Relaxed structures from a DFT study of interstitial O near the interface of amorphous Al2O3 on amorphous InGaZn4O7

They can include metastable forms and reference structures, such as a clean host or a free molecule. Learned potentials proposed many of the starting structures, and made any amorphous part.

A periodic cell (Al52Ga11In11O156Zn44, charge -2), relaxed in r2SCAN:
274
Lattice="11 0 0 0 11 0 0 0 25.5228" pbc="T T T"
Al 3.59 1.347 0.029
Zn 3.535 4.401 0.054
Zn 0.529 1.331 0.21
O 5.493 3.885 0.16
O 8.527 7.717 0.164
Al 10.656 4.568 0.375
Zn 2.178 7.001 0.44
Zn 5.064 8.617 0.39
Ga 6.62 0.472 0.51
Zn 10.473 7.892 0.485
O 6.981 9.704 0.57
In 7.53 5.772 0.672
O 3.19 8.857 0.796
Zn 8.572 2.286 1.439
O 2.952 5.599 1.434
O 5.975 7.157 1.416
O 3.901 1.859 1.686
O 10.387 1.556 1.816
O 6.813 1.366 2.095
O 7.722 3.963 2.074
O 0.884 7.578 2.086
In 7.707 8.389 2.125
O 10.831 4.449 2.165
In 5.637 3.171 2.269
Zn 4.421 6.511 2.405
O 8.7 6.55 2.538
Zn 1.349 5.666 2.628
Zn 2.38 8.908 2.676
Zn 10.723 10.849 2.714
O 9.54 9.319 2.849
O 1.653 10.685 2.923
Ga 3.01 0.959 3.064
Zn 0.308 2.734 3.184
O 4.785 4.83 3.277
Zn 10.483 7.679 3.524
O 3.791 7.902 3.635
O 6.936 9.635 3.55
In 8.933 4.781 3.652
Zn 6.208 0.601 3.815
O 2.13 2.438 3.807
O 4.335 10.959 3.812
O 5.404 2.524 4.374
O 1.934 5.443 4.481
Zn 5.357 8.838 4.499
Ga 8.62 10.05 4.482
O 10.268 0.173 4.667
O 10.195 3.334 4.747
In 3.418 3.805 4.749
Zn 5.795 5.628 4.719
O 0.908 8.341 4.818
O 9.938 6.27 5.042
O 7.702 0.545 5.139
Zn 2.61 7.291 5.101
O 6.488 7.306 5.09
O 7.583 4.88 5.302
Zn 0.903 10.301 5.253
Zn 4.256 0.371 5.73
O 8.924 8.676 5.673
Zn 9.412 1.598 5.797
In 0.388 4.784 5.812
Ga 8.114 6.904 5.794
O 2.385 0.213 6.144
O 4.689 4.726 6.096
O 5.342 9.804 6.145
In 6.395 3.209 6.204
In 10.689 7.888 6.576
O 1.942 3.597 6.657
O 3.24 7.787 6.839
Zn 6.796 0.128 6.863
O 5.247 1.515 7.003
Zn 1.594 1.666 7.072
O 7.988 2.11 7.17
O 0.591 9.575 7.267
O 0.618 6.178 7.432
Zn 2.518 9.561 7.423
O 10.715 1.491 7.452
O 8.689 7.01 7.63
Zn 5.178 8.722 7.735
Zn 4.916 5.418 7.904
O 6.35 4.113 8.205
Zn 2.428 6.781 8.245
Zn 9.556 2.64 8.422
Ga 2.291 3.834 8.529
O 5.823 7.033 8.512
O 6.758 10.016 8.452
Zn 4.25 0.921 8.579
Zn 0.007 10.888 8.598
Zn 7.534 5.651 8.661
O 3.851 10.025 8.72
O 2.679 2.061 8.813
Zn 6.797 2.315 8.867
O 9.116 4.43 8.901
In 8.28 8.708 8.881
O 3.367 5.206 9.072
Zn 10.594 5.612 9.061
O 0.796 4.046 9.531
O 9.733 9.904 9.577
O 2.2 7.793 9.8
O 5.572 1.272 9.968
O 8.412 2.206 10.018
O 1.337 10.97 10.048
Zn 6.093 10.142 10.394
Zn 5.834 7.223 10.483
O 10.477 6.71 10.649
Ga 8.367 4.036 10.718
O 7.675 5.789 10.689
O 7.399 8.385 10.711
In 2.904 9.628 10.665
In 2.097 1.708 10.934
Zn 3.591 5.091 11.227
Ga 1.117 7.299 11.17
O 4.773 8.875 11.25
Zn 10.684 10.072 11.286
O 3.73 3.174 11.431
Zn 0.604 4.433 11.423
Ga 8.455 1.077 11.484
Ga 5.36 2.318 11.459
O 6.718 3.529 11.598
Zn 8.775 7.273 11.606
O 10.243 0.902 11.715
O 7.134 10.93 11.781
O 3.402 0.346 11.92
O 9.757 4.09 11.939
O 5.034 6.147 11.944
O 1.18 8.929 12.004
O 1.869 5.824 12.105
O 1.09 2.799 12.349
Zn 6.622 5.228 12.614
O 9.461 8.891 12.662
Zn 4.765 7.847 12.959
Zn 7.726 9.623 13.042
Ga 10.321 2.32 13.067
O 8.456 2.008 13.163
O 5.484 1.661 13.296
Al 4.036 0.518 13.53
Zn 9.759 5.337 13.526
O 8.122 6.307 13.499
Zn 0.071 8.674 13.654
O 3.047 7.553 13.89
Al 2.06 6.077 14.01
Zn 4.342 3.233 14.111
O 6.382 8.307 14.112
Ga 7.057 2.401 14.193
Zn 1.677 2.607 14.24
O 0.248 6.713 14.153
O 2.817 4.441 14.271
O 0.162 1.307 14.385
O 10.465 3.823 14.416
O 6.274 4.118 14.362
O 4.244 9.947 14.37
O 3.222 1.573 14.601
O 7.213 10.608 14.705
Al 7.656 7.297 14.914
O 1.268 9.667 14.866
Al 2.87 8.919 14.967
Al 5.796 9.731 15.277
Al 0.369 0.071 15.524
O 9.113 7.853 15.808
O 7.684 1.895 15.896
Al 8.131 0.213 16.026
O 4.386 5.752 16.046
O 1.803 6.035 15.95
Al 0.147 6.751 15.985
O 9.729 10.476 15.997
Al 10.736 3.828 16.115
Al 2.978 4.489 16.145
Al 5.924 4.803 16.051
O 4.626 3.298 16.189
O 6.942 6.374 16.232
O 1.48 3.312 16.267
O 5.29 0.146 16.597
O 10.098 5.466 16.613
O 3.191 8.408 16.619
O 6.287 8.867 16.739
O 0.908 0.576 17.049
Al 9.762 8.998 16.961
Al 4.825 1.789 17.087
O 7.349 4.181 17.067
O 0.345 8.201 17.064
O 9.835 2.901 17.248
Al 3.525 6.539 17.426
Al 1.618 2.035 17.513
Al 8.517 5.418 17.519
Al 7.923 2.57 17.57
Al 6.427 7.464 17.824
Al 1.913 8.661 17.833
O 7.716 10.948 17.765
O 3.056 4.768 17.936
O 3.278 1.567 17.957
Al 6.043 10.232 17.994
O 6.136 2.308 18.247
O 5.029 6.569 18.467
O 7.776 6.62 18.611
O 2.422 7.22 18.654
O 9.496 9.419 18.679
O 2.179 10.05 18.848
O 1.086 2.955 18.928
O 8.78 1.89 19.094
Al 10.183 3.083 19.087
O 9.154 4.58 19.095
O 5.997 8.823 19.126
Al 8.908 0.123 19.238
Al 3.293 0.359 19.254
O 5.042 0.107 19.355
Al 2.486 4.197 19.476
Al 5.705 3.093 19.737
O 3.909 3.114 20.116
O 6.435 4.68 20.081
O 1.12 5.303 20.083
Al 5.181 5.926 20.101
Al 9.995 8.487 20.074
Al 8.179 5.613 20.16
O 0.72 8.409 20.185
O 10.655 0.248 20.283
Al 2.013 6.968 20.353
Al 1.158 10.148 20.437
O 9.356 6.967 20.49
Al 5.027 8.64 20.59
O 7.734 10.812 20.576
O 3.554 5.584 20.652
O 2.424 0.419 20.813
Al 6.073 0.335 20.861
O 10.507 3.031 20.938
O 3.299 8.334 21.005
O 5.863 2.056 21.166
O 5.835 7.15 21.215
Al 0.548 4.359 21.426
Al 10.714 1.434 21.672
O 9.493 9.175 21.651
O 5.287 9.978 21.685
Al 4.21 2.624 21.857
O 8.35 5.538 22.038
O 2.166 3.754 22.051
O 1.814 6.639 22.16
Al 9.014 7.288 22.203
Al 8.384 10.476 22.24
O 0.923 10.067 22.394
O 9.211 1.124 22.538
Al 3.26 5.329 22.519
Al 2.316 0.315 22.612
O 3.927 1.143 22.794
O 4.687 4.076 22.815
Al 2.959 8.058 22.776
O 1.033 1.624 22.939
O 6.82 0.307 23.025
O 10.765 4.797 22.972
O 7.613 7.93 23.012
Al 5.954 7.206 23.097
O 4.19 6.81 23.183
O 10.419 7.483 23.29
O 7.527 3.364 23.4
Al 8.933 4.568 23.353
Al 10.597 9.296 23.404
Al 5.048 10.549 23.402
O 3.24 9.826 23.497
Al 7.877 1.648 23.567
Al 0.804 6.348 23.686
Al 1.615 3.268 23.783
O 8.947 9.933 23.908
Al 6.012 4.204 23.996
O 2.244 5.084 24.094
O 5.727 8.845 24.101
O 6.525 5.861 24.203
O 1.92 7.852 24.254
Al 7.679 8.871 24.565
O 3.007 2.747 24.752
Al 2.098 9.56 25.025
O 5.019 0.398 25.09
O 0.381 3.161 25.124
O 9.05 4.699 25.137
O 0.271 9.516 25.12
O 8 1.455 25.287
O 2.139 0.33 25.43
O 0.299 6.135 25.443

A periodic cell (Al52Ga11In11O156Zn44), relaxed in r2SCAN:
274
Lattice="11 0 0 0 11 0 0 0 25.5228" pbc="T T T"
O 2.174 0.322 0
Al 3.617 1.354 0.043
Zn 3.562 4.393 0.043
Zn 0.55 1.332 0.202
O 5.515 3.895 0.171
O 8.557 7.748 0.178
Al 10.681 4.579 0.351
Zn 2.25 6.962 0.368
Zn 10.516 7.901 0.427
Zn 5.088 8.637 0.38
Ga 6.645 0.502 0.513
O 7.006 9.732 0.584
In 7.556 5.812 0.658
O 3.206 8.841 0.791
Zn 8.607 2.318 1.426
O 2.986 5.599 1.442
O 6.011 7.195 1.435
O 3.942 1.883 1.699
O 10.414 1.564 1.834
O 6.865 1.371 2.12
O 7.752 3.999 2.069
O 10.848 4.475 2.142
O 0.868 7.604 2.09
In 7.744 8.449 2.123
In 5.69 3.203 2.274
Zn 4.454 6.522 2.384
Zn 1.351 5.701 2.584
O 8.718 6.61 2.586
Zn 2.356 8.899 2.621
Zn 10.679 10.9 2.787
Ga 3.036 0.963 3.038
O 9.529 9.355 2.981
O 1.65 10.685 3.033
Zn 0.322 2.786 3.17
O 4.857 4.885 3.328
Zn 10.471 7.663 3.513
O 3.783 7.908 3.622
In 8.928 4.824 3.658
O 6.945 9.571 3.658
Zn 6.286 0.625 3.846
O 2.147 2.433 3.808
O 4.379 10.983 3.809
O 5.477 2.523 4.365
Zn 5.264 8.938 4.438
O 1.931 5.468 4.457
Ga 8.631 10.004 4.627
O 10.191 3.381 4.712
In 3.416 3.844 4.678
O 10.267 0.163 4.792
Zn 5.737 5.749 4.835
O 0.923 8.387 4.838
O 9.932 6.331 5.088
Zn 2.607 7.3 5.082
Zn 1.035 10.343 5.117
O 7.653 0.449 5.331
O 7.558 5.014 5.296
O 6.343 7.382 5.578
Zn 4.245 0.49 5.692
In 0.368 4.824 5.772
Zn 9.416 1.568 5.914
O 8.893 8.667 5.891
Ga 8.11 6.863 5.95
O 4.64 4.674 6.097
O 2.397 0.205 6.182
In 6.43 3.222 6.177
O 5.066 9.758 6.184
In 10.772 7.959 6.581
O 1.84 3.576 6.651
O 3.247 7.721 6.846
Zn 6.615 10.858 6.892
O 5.334 1.473 6.993
Zn 1.53 1.645 7.03
O 8.171 2.436 7.14
Zn 5.327 8.178 7.247
O 0.553 6.168 7.447
Zn 2.766 9.587 7.442
O 10.708 1.474 7.576
O 0.758 9.44 7.567
O 8.647 6.871 7.805
Zn 4.698 5.154 7.972
O 6.236 4.024 8.199
Zn 2.319 6.795 8.242
O 6.727 9.721 8.427
Zn 9.727 2.838 8.537
Ga 2.018 3.831 8.516
O 5.633 6.795 8.549
Zn 4.24 1.159 8.565
Zn 0.039 10.853 8.654
Zn 7.009 2.348 8.808
Zn 7.309 5.547 8.828
O 2.569 2.102 8.868
O 3.83 10.284 8.915
Zn 10.272 5.701 8.995
In 8.342 8.597 9.01
O 3.141 5.134 9.114
O 8.849 4.42 9.307
O 0.455 4.001 9.432
O 9.501 10.163 9.708
O 5.678 1.394 9.909
O 2.435 7.711 9.882
O 8.582 2.035 10.065
Zn 5.71 10.252 10.127
O 10.465 7.142 10.27
Zn 5.259 7.343 10.328
O 1.154 10.987 10.261
O 7.545 6.364 10.7
O 7.3 7.848 10.695
In 2.82 9.65 10.703
Ga 8.564 0.395 10.867
In 2.147 1.715 10.97
Ga 8.46 3.664 11.106
Ga 1.123 7.262 11.064
Zn 3.475 5.094 11.236
O 6.628 3.85 11.326
O 4.708 8.912 11.293
Ga 5.417 2.451 11.386
Zn 0.467 4.385 11.39
Zn 10.771 9.968 11.415
O 7.124 10.51 11.443
O 3.717 3.186 11.492
O 3.482 0.355 11.83
O 9.67 4.885 11.85
Zn 9.137 6.938 11.809
O 4.911 6.175 11.913
O 1.205 8.818 12.039
O 1.726 5.774 12.058
O 9.821 0.443 12.187
O 0.763 2.662 12.191
Zn 6.537 5.378 12.624
O 9.438 8.674 12.661
O 8.478 2.639 12.88
Zn 4.747 7.851 12.991
Zn 7.72 9.534 12.99
O 5.637 1.647 13.138
Ga 10.209 1.992 13.151
Al 4.133 0.545 13.431
O 8.05 6.242 13.617
Zn 0.045 8.601 13.71
Zn 9.667 5.243 13.809
O 3.017 7.538 13.882
Zn 4.337 3.285 14.038
Al 2.015 6.077 14.028
Ga 7.121 2.47 14.098
O 6.354 8.305 14.106
Zn 1.605 2.681 14.157
O 2.743 4.436 14.226
O 0.229 6.675 14.22
O 3.228 1.672 14.335
O 6.203 4.126 14.283
O 4.246 9.986 14.334
O 0.233 1.245 14.428
O 10.542 3.713 14.405
O 7.234 10.611 14.603
O 1.265 9.631 14.85
Al 2.882 8.923 14.948
Al 7.6 7.31 14.971
Al 5.807 9.759 15.25
Al 0.389 0.002 15.57
O 7.801 1.897 15.744
O 9.071 7.825 15.849
Al 8.145 0.189 15.957
Al 5.912 4.788 16.022
O 4.363 5.714 16.007
O 1.825 6.013 15.984
Al 0.184 6.718 16.048
O 9.733 10.428 15.961
O 4.618 3.267 16.137
Al 10.771 3.774 16.122
Al 2.981 4.447 16.138
O 6.858 6.374 16.245
O 1.509 3.264 16.262
O 5.334 0.165 16.547
O 10.106 5.417 16.585
O 3.205 8.416 16.596
O 6.366 8.899 16.704
O 7.4 4.15 16.964
Al 9.745 8.973 16.974
O 0.918 0.535 17.081
Al 4.844 1.794 17.079
O 0.345 8.197 17.073
O 9.86 2.852 17.244
Al 3.523 6.504 17.406
Al 1.626 2.006 17.531
Al 7.962 2.529 17.514
Al 8.529 5.388 17.518
O 7.746 0.027 17.712
Al 6.428 7.468 17.804
Al 1.936 8.657 17.829
O 3.298 1.548 17.932
O 3.082 4.734 17.928
Al 6.087 10.254 17.969
O 6.166 2.332 18.195
O 5.029 6.571 18.444
O 7.785 6.61 18.581
O 2.428 7.202 18.63
O 9.481 9.434 18.674
O 2.229 10.039 18.843
O 1.098 2.946 18.929
O 8.778 1.91 19.101
Al 10.193 3.078 19.098
O 9.171 4.582 19.078
O 6 8.834 19.086
Al 8.94 0.147 19.235
Al 3.334 0.355 19.245
O 5.091 0.135 19.323
Al 2.511 4.189 19.478
Al 5.744 3.095 19.709
O 3.943 3.106 20.104
O 6.456 4.689 20.053
O 1.138 5.301 20.07
Al 8.192 5.623 20.146
Al 5.196 5.931 20.081
Al 10.007 8.505 20.067
O 0.734 8.415 20.154
O 10.679 0.258 20.266
Al 2.027 6.966 20.336
Al 1.188 10.15 20.42
O 9.354 6.988 20.475
O 3.573 5.581 20.642
Al 5.046 8.646 20.57
O 7.76 10.81 20.56
Al 6.105 0.343 20.848
O 2.453 0.43 20.791
O 10.524 3.037 20.943
O 3.315 8.341 20.985
O 5.91 2.066 21.143
O 5.857 7.158 21.195
Al 0.567 4.368 21.421
Al 10.742 1.436 21.668
O 9.522 9.188 21.651
O 5.305 9.988 21.666
Al 4.266 2.629 21.843
O 2.181 3.767 22.049
O 8.368 5.546 22.027
O 1.832 6.645 22.146
Al 9.03 7.294 22.195
Al 8.405 10.487 22.231
O 0.958 10.067 22.366
O 9.236 1.13 22.531
Al 3.284 5.336 22.509
Al 2.353 0.322 22.582
O 3.965 1.15 22.777
O 4.713 4.081 22.815
Al 2.975 8.073 22.755
O 1.065 1.616 22.939
O 6.841 0.32 23.015
O 10.786 4.813 22.969
O 7.634 7.936 23.012
Al 5.974 7.218 23.084
O 4.21 6.828 23.169
Al 8.954 4.578 23.341
O 10.434 7.494 23.288
O 7.551 3.377 23.403
Al 10.617 9.312 23.375
Al 5.074 10.571 23.39
O 3.26 9.85 23.499
Al 7.903 1.659 23.56
Al 0.819 6.356 23.663
Al 1.641 3.265 23.773
O 8.966 9.947 23.902
Al 6.037 4.215 23.999
O 2.278 5.094 24.096
O 5.756 8.867 24.101
O 6.534 5.878 24.211
O 1.939 7.868 24.235
Al 7.7 8.89 24.558
O 3.02 2.739 24.755
Al 2.121 9.572 25.018
O 5.047 0.414 25.094
O 0.394 3.159 25.112
O 9.072 4.731 25.129
O 0.296 9.543 25.095
O 8.023 1.479 25.287
O 0.342 6.145 25.433

A periodic cell (Al52Ga11In11O156Zn44), relaxed in r2SCAN:
274
Lattice="11 0 0 0 11 0 0 0 25.5228" pbc="T T T"
O 2.178 0.32 -0.002
Al 3.622 1.35 0.05
Zn 3.565 4.391 0.051
Zn 0.551 1.323 0.201
O 5.516 3.885 0.172
O 8.56 7.747 0.173
Al 10.684 4.573 0.355
Zn 2.244 6.968 0.384
Zn 10.515 7.9 0.444
Zn 5.088 8.636 0.387
Ga 6.65 0.5 0.517
O 7.008 9.73 0.582
In 7.563 5.811 0.668
O 3.208 8.84 0.797
Zn 8.617 2.309 1.429
O 2.985 5.596 1.443
O 6.007 7.195 1.433
O 3.95 1.876 1.706
O 10.421 1.556 1.83
O 6.874 1.368 2.122
O 7.756 3.986 2.067
O 10.849 4.47 2.145
O 0.87 7.603 2.09
In 7.743 8.448 2.12
In 5.695 3.196 2.273
Zn 4.452 6.521 2.382
Zn 1.347 5.701 2.584
O 8.692 6.598 2.564
Zn 2.361 8.896 2.633
Zn 10.718 10.889 2.78
O 9.539 9.361 2.939
Ga 3.044 0.952 3.047
O 1.668 10.676 3.033
Zn 0.328 2.773 3.165
O 4.857 4.878 3.318
Zn 10.474 7.676 3.524
In 8.938 4.819 3.644
O 3.791 7.906 3.626
O 6.947 9.588 3.644
Zn 6.304 0.626 3.848
O 2.153 2.428 3.803
O 4.399 10.975 3.804
O 5.478 2.516 4.367
O 1.947 5.472 4.446
Zn 5.267 8.949 4.441
Ga 8.645 10.024 4.584
O 10.193 3.363 4.703
In 3.413 3.846 4.667
O 10.281 0.167 4.771
Zn 5.728 5.765 4.812
O 0.913 8.371 4.843
O 9.947 6.301 5.034
Zn 2.599 7.309 5.082
Zn 1.017 10.316 5.189
O 7.673 0.447 5.343
O 7.55 5.029 5.269
O 6.332 7.39 5.568
Zn 4.291 0.515 5.677
In 0.372 4.83 5.746
O 8.905 8.642 5.772
Zn 9.436 1.594 5.875
Ga 8.107 6.869 5.913
O 4.652 4.667 6.082
O 2.438 0.23 6.159
In 6.433 3.258 6.161
O 5.075 9.766 6.199
O 1.838 3.587 6.623
In 10.727 7.954 6.591
O 3.258 7.758 6.834
Zn 6.656 10.793 6.892
O 5.407 1.46 6.99
Zn 1.515 1.653 6.98
O 8.213 2.514 7.093
Zn 5.348 8.169 7.254
O 0.567 6.179 7.419
Zn 2.802 9.62 7.415
O 0.757 9.502 7.452
O 10.697 1.496 7.553
O 8.737 6.912 7.723
Zn 4.694 5.153 7.952
O 6.229 4.022 8.236
Zn 2.317 6.838 8.214
O 6.762 9.629 8.428
Zn 4.233 1.165 8.505
Zn 9.741 2.892 8.517
Ga 2.012 3.826 8.495
O 5.607 6.775 8.544
Zn 0.019 10.856 8.604
Zn 7.052 2.3 8.689
O 2.544 2.076 8.786
Zn 7.292 5.618 8.873
Zn 10.259 5.744 8.925
O 3.849 10.299 8.935
O 3.098 5.182 9.035
In 8.359 8.515 9.157
O 8.824 4.49 9.295
O 0.43 3.998 9.399
O 9.495 10.177 9.683
O 5.697 1.439 9.836
O 2.361 7.711 9.886
O 8.566 2.073 10.05
Zn 5.693 10.238 10.065
O 10.393 7.193 10.211
O 1.145 10.971 10.205
O 7.524 7.09 10.425
Zn 5.53 7.3 10.409
In 2.828 9.611 10.707
Ga 8.539 0.409 10.819
In 2.12 1.697 10.908
Ga 5.33 2.806 10.983
Ga 1.018 7.297 11.046
O 3.58 3.321 11.114
Ga 8.444 3.718 11.063
Zn 3.39 5.265 11.133
O 6.636 4.075 11.229
O 4.761 8.863 11.252
O 7.16 10.387 11.344
Zn 0.428 4.389 11.356
Zn 10.771 10.031 11.395
Zn 8.963 6.974 11.744
O 9.627 4.965 11.808
O 3.313 0.284 11.915
O 4.909 6.154 11.946
O 1.654 5.805 12.035
O 1.155 8.837 12.033
O 9.765 0.471 12.174
O 0.754 2.67 12.17
O 9.385 8.68 12.635
O 5.076 2.118 12.739
Zn 6.451 5.329 12.779
O 8.45 2.696 12.858
Zn 4.723 7.867 12.991
Zn 7.72 9.602 13.018
Ga 10.193 2.02 13.127
Al 4.056 0.537 13.471
O 5.946 1.211 13.567
O 8.004 6.249 13.599
Zn 10.994 8.615 13.686
Zn 9.668 5.286 13.766
O 2.986 7.525 13.86
Al 1.97 6.072 13.992
O 6.331 8.312 14.106
Ga 7.251 2.519 14.227
Zn 1.607 2.635 14.155
Zn 4.303 3.297 14.165
O 2.72 4.428 14.2
O 0.182 6.686 14.192
O 0.197 1.239 14.409
O 10.491 3.72 14.393
O 6.246 4.094 14.361
O 4.217 9.956 14.354
O 3.206 1.622 14.488
O 7.288 10.544 14.684
O 1.238 9.609 14.848
Al 2.856 8.895 14.95
Al 7.581 7.322 14.974
Al 5.79 9.758 15.269
Al 0.395 0.003 15.563
O 7.892 1.872 15.825
O 9.073 7.821 15.846
O 1.769 5.994 15.931
Al 8.171 0.157 16.028
O 4.342 5.716 16.003
Al 0.143 6.728 16.021
O 9.759 10.417 16.005
Al 10.762 3.784 16.109
Al 2.92 4.493 16.137
Al 5.902 4.79 16.083
O 1.496 3.272 16.249
O 4.639 3.281 16.186
O 6.849 6.372 16.248
O 5.348 0.154 16.566
O 10.091 5.42 16.579
O 3.187 8.38 16.598
O 6.337 8.876 16.719
O 7.406 4.148 16.996
Al 9.754 8.954 16.995
O 0.943 0.546 17.061
Al 4.856 1.781 17.095
O 0.344 8.17 17.086
O 9.884 2.879 17.268
Al 3.552 6.515 17.43
Al 1.645 2.013 17.52
Al 8.551 5.373 17.545
Al 7.991 2.541 17.562
Al 6.441 7.454 17.819
Al 1.93 8.64 17.842
O 7.746 10.972 17.759
O 3.31 1.546 17.944
O 3.052 4.755 17.921
Al 6.08 10.23 17.991
O 6.188 2.316 18.215
O 5.057 6.527 18.449
O 7.804 6.603 18.59
O 2.454 7.202 18.651
O 9.498 9.412 18.694
O 2.223 10.033 18.842
O 1.122 2.939 18.93
O 8.811 1.886 19.106
Al 10.224 3.07 19.109
O 9.178 4.565 19.101
O 5.992 8.807 19.103
Al 3.331 0.344 19.249
O 5.088 0.117 19.336
Al 8.949 0.122 19.258
Al 2.514 4.187 19.478
Al 5.751 3.086 19.723
O 3.952 3.115 20.101
O 6.47 4.678 20.069
O 1.144 5.293 20.079
Al 5.207 5.916 20.103
Al 10.02 8.485 20.085
Al 8.201 5.611 20.167
O 0.746 8.402 20.163
O 10.685 0.244 20.277
Al 2.039 6.957 20.352
Al 1.193 10.139 20.43
O 9.366 6.97 20.491
O 3.578 5.58 20.65
Al 5.047 8.636 20.592
O 7.76 10.799 20.574
O 2.456 0.419 20.797
Al 6.105 0.335 20.864
O 10.547 3.024 20.948
O 3.318 8.336 21.001
O 5.905 2.058 21.154
O 5.861 7.147 21.209
Al 0.581 4.359 21.433
Al 10.749 1.424 21.679
O 9.528 9.178 21.659
O 5.307 9.98 21.679
Al 4.255 2.63 21.848
O 8.369 5.54 22.043
O 2.197 3.753 22.056
O 1.838 6.635 22.157
Al 9.033 7.287 22.209
Al 8.409 10.477 22.242
O 0.961 10.06 22.373
O 9.239 1.124 22.534
Al 3.29 5.331 22.522
Al 2.357 0.314 22.591
O 3.966 1.146 22.781
O 4.72 4.081 22.818
Al 2.978 8.067 22.77
O 1.071 1.608 22.947
O 6.844 0.314 23.02
O 10.792 4.804 22.974
O 7.635 7.936 23.016
Al 5.977 7.213 23.1
O 4.213 6.823 23.181
O 10.44 7.487 23.296
O 7.554 3.37 23.406
Al 8.96 4.569 23.352
Al 10.623 9.305 23.387
Al 5.076 10.565 23.401
O 3.264 9.845 23.507
Al 7.906 1.653 23.564
Al 0.823 6.349 23.674
Al 1.647 3.258 23.783
O 8.972 9.943 23.909
Al 6.042 4.21 24.006
O 2.279 5.085 24.101
O 5.756 8.861 24.107
O 6.539 5.872 24.22
O 1.939 7.864 24.244
Al 7.702 8.888 24.563
O 3.029 2.736 24.761
Al 2.123 9.57 25.027
O 5.05 0.411 25.099
O 0.399 3.154 25.116
O 9.075 4.723 25.135
O 0.299 9.54 25.103
O 8.028 1.472 25.289
O 0.342 6.14 25.44
